Computed values

hexagonal CuSiSr (space group P6$_{3}$/mmc) by DFT (PBEsol) => density 4.52 g/cm³, states at Fermi level 0.74 per eV per atom
tetragonal Bi$_{2}$CsMgPt$_{5}$ (space group P4/mmm) by r2SCAN+rVV10 => volume 22.8 Å³/atom
cubic NeO$_{4}$Pt$_{3}$ (space group Pm$\bar{3}$n), NM calculation by r2SCAN+rVV10 => volume 11.1 Å³/atom
Si: silicon with 2 O and 1 S added, and 1 Si removed, in charge state +2, structure d380cc by r2SCAN meta-GGA => energy from the start -1.65 eV
Sb-doped MoTe$_{2}$ (10^18.4 cm⁻³) grown at 650 °C with an anion share of 0.3 by HSE06 defect energies with mass action (remark: in holes, at the solubility limit) => log10 of the doping limit per cm³ 17.84
Bi2O2Te (space group I4/mmm) by r2SCAN+rVV10 => density 9.58 g/cm³, energy above competing phases -32 meV/atom, cohesive energy 3.68 eV/atom
hexagonal InPd$_{2}$Pr (space group P6$_{3}$/mmc) by r2SCAN meta-GGA => density 9.02 g/cm³, energy above competing phases -18 meV/atom, states at Fermi level 0.51 per eV per atom
hexagonal BiCuSeTe (space group P6$_{3}$mc) by r2SCAN+rVV10 => net magnetic moment 0.00 μB/atom